| compound | system | method | remark | result |
|---|---|---|---|---|
| tellurantimony (antimony telluride) | interstitial titanium atom | r²SCAN+rVV10 | this charge state isn't settled | distance from the Ti atom to its nearest neighbour, Te (charge +2) 2.83 Å; distance from the Ti atom to its nearest neighbour, Te (charge +1) 2.74 Å |
| Ti on Mo's site beside a vacancy of Te in free-standing monolayer 2H-MoTe2 | - | HSE | such sites, shapes and spins missed their lab check | distance from the Ti atom to its nearest neighbour, Te (charge +1) 2.66 Å; Bader charge of the Ti atom (charge +1) 1.43 e; distance from the Ti atom to its nearest neighbour, Te (charge 0) 2.64 Å; Bader charge of the Ti atom (charge 0) 1.42 e; distance from the Ti atom to its nearest neighbour, Te (charge -1) 2.65 Å; Bader charge of the Ti atom (charge -1) 1.42 e |